Calculated properties

Ba2Bi2O2Se3 [C2/m] by r2SCAN+rVV10 => O-p weight at the VB edge 6 %
Ba5O3I4 [Imm2] by r2SCAN+rVV10 => O-p weight at the VB edge 78 %
Ba3OsON4 [I4/mcm] by DFT-r2SCAN => O-p weight at the VB edge 72 %